DFT results

Task: estimate the r2SCAN+rVV10 with HSE06 band edges result for the Ag(001)–LaOCl(001) interface.
Answer: φ_Bn 1.44 eV

Q: What does r2SCAN+rVV10 give for a Fmmm Cs2P3(100)/Fm-3m GeTe(110) stack?
A: The work of separation is 0.35 J/m², the minimum interfacial distance is 2.49 Å and the dipole potential step across the interface is -1.97 eV.

Q: What does r2SCAN give for RhSi on Si(110), with segregated Au?
A: The γ_int is 1.09 J/m².

Q: What does r2SCAN+rVV10 give for a P6_3/mmc Mo2GaC(0001)/P2_1/m Bi2In4S9(001) stack (remark: this method failed a lab check: work of separation)?
A: The work of separation is 3.01 J/m².

Task: estimate the r2SCAN+rVV10 result for a Pm-3m YMg(111)/R-3m MgB9N(0001) stack.
Answer: minimum interfacial distance 2.40 Å and dipole potential step across the interface -0.93 eV

Task: estimate the r2SCAN with HSE06 band edges result for a Rh3Te2/O-terminated diamond(100) Schottky junction (remark: this method failed its lab check).
Answer: φ_Bn 2.85 eV and φ_Bp 2.45 eV

Q: What does r2SCAN+rVV10 give for P63/mmc Cr2AlC(10-10) on I4/mmm WSi2(101)?
A: The work of separation is 2.13 J/m², the minimum interfacial distance is 2.30 Å and the contact potential difference is -0.73 eV.

Task: estimate the HSE06 with spin–orbit coupling result for In0.0625Al0.75Ga0.1875As0.5625P0.4375/In0.25Ga0.75P on GaAs(001).
Answer: conduction band offset of the second layer with respect to the first layer 0.176 eV, valence band offset of the first layer with respect to the second layer -0.190 eV, theoretical bandgap of the first layer 1.932 eV and theoretical bandgap of the second layer 1.919 eV